{"compound": "methylated amorphous SiO2 (a model of SiOCH), with 2.8 Si-CH3 and 1.4 OH per nm²", "system": "trimethylaluminium adsorbed, 1.45 nm² cell", "method": "rev-vdW-DF2//r2SCAN+rVV10", "remark": "not checked against measurements; one patch of a glass that a learned potential made; the slab may have a lower form", "molecular adsorption energy (negative if bound) [eV]": -0.86}
{"compound": "bare a-InGaZnO₄ surface", "system": "N atom (bonded to 2 C and In, and to Zn of the surface) of intact adsorbed In(NMe2)3, coverage 0.86 per nm²", "method": "PBEsol ΔSCF on r2SCAN+rVV10 geometries", "remark": "its lab check passed, but had no case like this; one small patch, and a learned potential made the glass", "core-level N 1s binding energy (from the vacuum level of the adsorbate-free surface, calibrated to one measured line) [eV]": 404.49}
{"compound": "diamond cubic Si", "space_group": "Fd-3m", "system": "N on Si's site, charge -1, C3v symmetry", "method": "HSE06 at r2SCAN's lattice", "mean distance from N to 3 Si neighbours (for the defect's N, 64-site cell, one k-point) [Å]": 1.831}
{"compound": "the aqueous oxidation of the Ge-Si bond of Ge(SiH3)(OH)2-SiH3 (a cluster model of SiGe) by peracetic acid", "system": "3 further explicit waters, etchant at 1 mol/L, an alternative to the lowest path found, multistep oxidation", "method": "ωB97M-V/SMD//B3LYP-D4", "remark": "this method missed its lab check; ωB97M-V's barriers for Ge and SiGe are far above those from measured etch rates", "Gibbs energy barrier at 25 °C (largest rise from the reactants or any minimum reached first) [kJ/mol]": 78.6}
{"compound": "bare monoclinic HfO2(-111)", "system": "Hf atom (bonded to 3 N and 5 C, and to 2 O of the surface) of intact adsorbed HfCp(NMe2)3, coverage 0.76 per nm²", "method": "PBEsol ΔSCF on r2SCAN+rVV10 geometries", "remark": "its lab check passed, but had no case like this; its calibration, in a metal, may not carry over; less sure for a transition metal in a compound", "core-level Hf 4f7/2 binding energy (from the vacuum level of the adsorbate-free surface, calibrated to one measured line) [eV]": 20.85}
{"compound": "surface reaction Co(CO)(NO)_ads → Co(CO)_ads + NO_ads over Co(0001)", "method": "RPBE//rev-vdW-DF2", "remark": "this method puts whole depositions too far uphill; a ligand is bound by another atom than usual", "reaction energy (each species adsorbed separately) [eV]": -0.01}
{"compound": "clean Ru(0001)", "system": "reaction Ru(EtCp)2 → C14H17Ru* + H* (by C-H scission; Ru(EtCp)2 = bis(ethylcyclopentadienyl)ruthenium) at a full inhibitor layer of diethyl sulfide (bound by Et2S → C2H5S* + C2H5*; 2.5 per nm²), 1.57 nm² cell", "method": "r2SCAN+rVV10", "remark": "not checked against measurements; an unconfirmed saddle; the inhibitors move aside, over an unknown barrier", "transition-state energy (relative to the separated reactants) [eV]": 0.69, "activation barrier (from the adsorbed state) [eV]": 1.49, "shift of the transition-state energy by the inhibitor (inhibited less uninhibited surface, each at its best site) [eV]": 2.98}
{"compound": "Ta(cyclo[CCHCHCHCH]) adsorbed on N-terminated ε-TaN(10-11)", "method": "optB88-vdW//rev-vdW-DF2", "remark": "the same calculation in rev-vdW-DF2 missed its lab check", "formation energy (against Ta(s), CH4(g) and H2(g)) [eV]": 4.43}
{"compound": "gaseous BH3(CO)", "system": "name: carbonyltrihydridoboron", "method": "ωB97X-D3(BJ)", "Hirshfeld charge on the B atom [e]": -0.08, "Hirshfeld charge on each H atom [e]": -0.04, "Hirshfeld charge on the carbonyl ligand [e]": 0.20}
{"compound": "the reaction Hf(NH3)Br4* → Hf(NH3)Br3* + Br* on Hf/N-terminated HfN(100)", "method": "rev-vdW-DF2", "remark": "this method missed its lab check; the program warned about an electronic state", "activation barrier from the adsorbed reactant [eV]": 0.74}
{"compound": "TiCl₄ on an a-Al₂O₃ slab with a surface density of 7.2 F per nm²", "system": "coverage 0.90 per nm², intact", "method": "r2SCAN+rVV10", "remark": "partly dissociated, with a bond stretched by over 18%; one small patch, and a learned potential made the glass; the surface is metastable, as it has a lower form; a bond of the surface opens", "deformation energy of the surface [eV]": 6.00, "deformation energy of the adsorbate [eV]": 2.87, "interaction energy of the deformed adsorbate and surface [eV]": -10.49, "nonlocal dispersion term of the adsorption energy [eV]": -0.48, "zero-point energy change on adsorption [eV]": 0.04, "highest harmonic wavenumber of the adsorbate [cm-1]": 914}
{"compound": "Cu", "space_group": "Fm-3m", "system": "I migration by the interstitial mechanism, at rest I takes a site of Cu and pushes that atom out, at the highest saddle for diffusion in three dimensions, I next to 8 Cu, host Cu displaced off the lattice sites", "method": "r²SCAN", "Bader charge of I [e]": -0.12, "Bader volume of I [Å³]": 19.0}
{"compound": "AlH₂F on the Al/Rh-terminated (110) surface of RhAl", "method": "rev-vdW-DF2", "zero-point energy change on adsorption [eV]": 0.01, "net Bader charge on the adsorbate [e]": 0.68, "work function change on adsorption (one adsorbate per 1.01 nm²) [eV]": 0.26, "highest harmonic wavenumber of the adsorbate [cm-1]": 1754}
{"compound": "monoclinic P21/c ZrO₂ co-doped with In (12.5%) and Nb (12.5%) on the cation sublattice", "system": "stress-free, one quasi-random Zr24In4Nb4O64 cell", "method": "r2SCAN+rVV10", "effective coordination number of O": 3.4, "mean bond length of O [Å]": 2.130}
{"compound": "M-phase (P21/c) ZrO₂ (111) film with 5 layers of metal ions and vacuum on both sides", "system": "with 4 HF taken up on each face per 49 Å² cell", "method": "r2SCAN+rVV10", "remark": "not checked against measurements", "spacing between cation layers 1 and 2 (counted from the surface, mean of both faces) [Å]": 2.839, "spacing between cation layers 2 and 3 (counted from the surface, mean of both faces) [Å]": 2.843}
{"compound": "Mo(100) surface carrying 2.5 adsorbed fluorine atoms per nm², with no termination before adsorption", "system": "reaction HF(g) → F(surface) + 1/2 H2(g), 0.79 nm² cell", "method": "rev-vdW-DF2//r2SCAN+rVV10", "remark": "r2SCAN+rVV10 missed its lab check; a rebuilt layer, which a real surface needn't reach; r2SCAN+rVV10's magnetism here may be an artefact", "mean reaction energy (from zero up to this coverage) [eV]": -1.58}
{"compound": "SiO2 on Si(001)", "system": "Si dangling bond (backed by three Si, a model of the Pb1 centre) with added SH near the interface, 0.7 Å into the Si from interface 2", "method": "r²SCAN", "remark": "one site in one model; shallow levels aren't counted; a lower structure may be missing", "stable charge across the gap of Si [e]": 0.00}
{"compound": "surface dissociation step Co(CH₂CHCH₂)* + * → Co(CH₂CHCH)* + H* on Al/Co-terminated CoAl(110)", "method": "harmonic transition-state theory on r2SCAN+rVV10//rev-vdW-DF2", "remark": "the same calculation in rev-vdW-DF2 missed its lab check on barriers; the energy of spin polarization is rev-vdW-DF2's; the program warned about an electronic state; may be too high, as its change with spin is borrowed; the slab's lower magnetic state isn't used", "log10 of the forward rate constant in s⁻¹ (200 °C)": 9.8, "log10 of the forward rate constant in s⁻¹ (300 °C)": 10.3, "log10 of the forward rate constant in s⁻¹ (400 °C)": 10.6}
{"compound": "rutile SnO₂", "space_group": "P4₂/mnm", "system": "fluorine incorporated on the oxygen sublattice", "method": "DD-RSH-CAM", "remark": "a further charge may be stable; this method missed its lab check", "highest stable charge [e]": 1, "lowest stable charge [e]": 0.00}
{"compound": "gas-phase electron-impact dissociative ionization e + IrO₂F → IrOF⁺ + O + 2e", "method": "CCSD(T)//ωB97X-D3(BJ)", "remark": "not checked against measurements; some of this molecule's thresholds have a large triples correction", "thermochemical threshold energy at 0 K [eV]": 14.97}
{"compound": "non-crystalline silicon oxycarbide containing 9 atom % C but no H (simulation cell Si₄₂C₁₀O₆₄)", "system": "reaction Si-C + HF → Si-F + H-C of one molecule with one Si-C bond, at one 2.05 Å bond picked for a low transition state, with the attacked Si bonded to 2 O and 2 C, and the leaving C to 4 Si at angles of 100°, 101° and 113° to the bond", "method": "transition-state theory on r2SCAN+rVV10", "remark": "not checked against measurements; the glass is a bond-switching model; may be several orders of magnitude too high; no tunnelling or back reaction", "log10 of the rate constant in s⁻¹ (once the molecule is beside the bond, 25 °C)": -8.6, "log10 of the rate per bond in s⁻¹ (in equilibrium with the gas at 1 bar, 25 °C)": -8.9}
{"compound": "Ge(100)-(2×1), with one F on each dimer atom", "system": "etch step F2(g) → F (on a further Ge and a further Ge) + F (on the site's neighbour Ge), with the surface's Ge-Ge parted (the first reaction of F2 near the Ge-Ge dimer bond of (*Ge)2(*GeF)GeF), 1.28 nm² cell", "method": "r2SCAN+rVV10", "remark": "not checked against measurements", "adsorption energy before reaction (negative if bound) [eV]": -0.28, "reaction energy (from the separated reactants to the product) [eV]": -5.64}
{"compound": "C", "space_group": "Fd-3m", "system": "substitutional sulfur dopant, charge +1, 1 unpaired electron, no free-carrier scattering, 1e20 defects/cm³", "method": "HSE06 (partly with r2SCAN force constants) + T-matrix and Boltzmann transport", "remark": "the same calculation in r2SCAN missed its lab check on dopants that give free carriers; leaves out scattering by the defect's spin or reorientation; from a small supercell, whose images affect the defect strongly; the force constants are rough", "mean phonon-defect scattering rate from the mass change alone (4 THz) [ns⁻¹]": 0.12, "mean phonon-defect scattering rate from the mass change alone (6 THz) [ns⁻¹]": 0.75, "mean phonon-defect scattering rate from the mass change alone (8 THz) [ns⁻¹]": 3.1, "mean phonon-defect scattering rate from the mass change alone (12 THz) [ns⁻¹]": 42, "mean phonon-defect scattering rate from the mass change alone (16 THz) [ns⁻¹]": 130, "mean phonon-defect scattering rate from the mass change alone (24 THz) [ns⁻¹]": 63}
{"compound": "Mo/Si-terminated tetragonal MoSi₂(110) surface with an adsorbed CHC layer", "system": "1.25 nm² cell", "method": "rev-vdW-DF2", "remark": "at best metastable in rev-vdW-DF2; lies above a mixture of thinner and denser layers in rev-vdW-DF2", "work function (7.2 per nm²) [eV]": 4.38, "mean Bader charge per adsorbate (7.2 per nm²) [e]": -1.10}
{"compound": "WOF adsorbed on Si-terminated tetragonal WSi2(112)", "method": "rev-vdW-DF2", "remark": "this method missed its lab check on binding energies", "harmonic free energy of adsorption at 10 Pa (200 °C) [eV]": -4.45, "harmonic free energy of adsorption at 10 Pa (300 °C) [eV]": -4.15, "harmonic free energy of adsorption at 10 Pa (400 °C) [eV]": -3.86}
{"compound": "bare W(110)", "system": "reaction [C2H5S]* + HfCl4 → Cl* + [C2H5S]HfCl3* at a full inhibitor layer of diethyl sulfide (bound by Et2S → C2H5S* + C2H5*; 2.7 per nm²), 1.48 nm² cell", "method": "optB88-vdW//r2SCAN+rVV10", "remark": "not checked against measurements; the separated products may be too high", "reaction energy (from the separated reactants to the separated products) [eV]": 1.57}
{"compound": "gas-phase bond fission of InHI₂ yielding InI₂ + H", "method": "PBE0-D3(BJ)//ωB97X-D3(BJ)", "remark": "not checked against measurements", "bond dissociation energy at 0 K [eV]": 2.54}
{"compound": "β-Si₃N₄", "system": "osmium incorporated on the silicon sublattice, in its lowest form at each charge", "method": "HSE06", "remark": "the supercell may bias an open shell's anisotropy; not checked against measurements", "change in formation energy at a hydrostatic volume change of -1.5% (charge +1, Fermi level at the valence band top) [meV]": 157, "change in formation energy at a hydrostatic volume change of +1.5% (charge +1, Fermi level at the valence band top) [meV]": -160, "change in formation energy at -2% biaxial strain in the (001) plane (charge +1, Fermi level at the valence band top) [meV]": 198, "change in formation energy at +2% biaxial strain in the (001) plane (charge +1, Fermi level at the valence band top) [meV]": -330, "change in formation energy at -1% strain under uniaxial stress along [100] in the most favourable orientation (charge +1, Fermi level at the valence band top) [meV]": -29, "change in formation energy at +1% strain under uniaxial stress along [100] in the most favourable orientation (charge +1, Fermi level at the valence band top) [meV]": -81}
{"compound": "bare CoSi2(111), ending in a Si-Co-Si trilayer", "system": "surface Co atom (bonded to 7 Si, and to S of the adsorbate; 0.5 Å below the adsorbate-free surface's top heavy atom) beside intact adsorbed thiophene, coverage 0.91 per nm²", "method": "r2SCAN ΔSCF on r2SCAN+rVV10 geometries", "remark": "its lab check passed, but had no case like this; its calibration, in a metal, may not carry over", "core-level Co 2p3/2 binding energy (from the Fermi level, calibrated to one measured line) [eV]": 778.48}
{"compound": "gas-phase dissociative ionization e⁻ + GaH2(NEtMe) → GaH(NEtMe) + H⁺ + 2 e⁻", "method": "B2GP-PLYP-D3(BJ)//ωB97X-D3(BJ)", "remark": "not checked against measurements", "thermochemical threshold energy at 0 K [eV]": 16.99}
{"compound": "amorphous phase of In-Ga-Zn-O with 2:1:3 cation stoichiometry", "system": "Zn atom (bonded to 4 O at 1.93 to 2.05 Å), defect-free, quenched sample 2", "method": "r2SCAN with semicore states", "remark": "such values missed their lab check; a learned potential made the glass", "quadrupole coupling C_Q of ⁶⁷Zn [MHz]": 9.5}
{"compound": "180° ferroelectric domain wall parallel to (010) in the polar orthorhombic (Pca2_1) phase of Hf₀.₉₂₉La₀.₀₃₆Ta₀.₀₃₆O₂", "system": "with the tetragonal pattern reversed and the polar layers in register, which is locally Pbca, one random arrangement of 168 sites", "method": "r2SCAN on r2SCAN+rVV10 geometries", "remark": "not checked against measurements; its three steps pass no Ta", "mean barrier for the wall to move one step, held flat (with oxygen crossing the cation plane) [mJ/m²]": 297}